OsPt4InSi in P4/mmm by DFT (r2SCAN) -> ρ 16.78 g cm⁻³, energy of cohesion 5.66 eV atom⁻¹, density of states at the Fermi level 0.55 per eV per atom